Simulation summary

Task: estimate the RPBE on rescaled r2SCAN geometries result for the Ti_Ru + O_i defect complex in Ru (ruthenium) [P63/mmc] (96-site supercell) (remark: not checked against measurements; only an order of magnitude, with no vibrational entropy).
Answer: log10 of the equilibrium pairing constant (the pairs' concentration over the product of the lone atoms', all per host atom, in dilute solution at 100 °C) 13.7 and log10 of the equilibrium pairing constant (the pairs' concentration over the product of the lone atoms', all per host atom, in dilute solution at 400 °C) 7.9

Q: What does RPBE on rescaled r2SCAN geometries give for the Ta_Nb + O_i defect complex in Nb (niobium) [Im-3m] (108-site supercell) (remark: not checked against measurements; only an order of magnitude, with no vibrational entropy)?
A: The log10 of the equilibrium pairing constant (the pairs' concentration over the product of the lone atoms', all per host atom, in dilute solution at 100 °C) is 1.0 and the log10 of the equilibrium pairing constant (the pairs' concentration over the product of the lone atoms', all per host atom, in dilute solution at 400 °C) is 0.7.